Calculated properties

* La6Rh2PtN (R3): r²SCAN optical absorption per unit volume of a small spherical particle in water between 400 and 700 nm 17 μm²/μm³, optical absorption per unit volume of a small spherical particle in water between 700 and 1350 nm 6.8 μm²/μm³
* Sr2PtSn2 (C2/m): r²SCAN number of 5d electrons per platinum atom in filled states 9.2, band center ε_5d − EF of occupied Pt states -3.07 eV, number of 5s electrons per tin atom in filled states 1.6, band center ε_5s − EF of occupied Sn states -7.19 eV, number of 5p electrons per tin atom in filled states 3.4, band center ε_5p − EF of occupied Sn states -2.04 eV
* Zr6GaTe2 (P-62m): r²SCAN heat of formation -0.69 eV/atom
* SrGe (strontium monogermanide) (Pnma): r²SCAN average interband contribution to Im(ε) in the 800–2500 nm range 7.7